Calculated properties

BiBr in C2/m by r2SCAN+D3(BJ) -> mean Br-site bond distance (CN = 2) 2.918 Å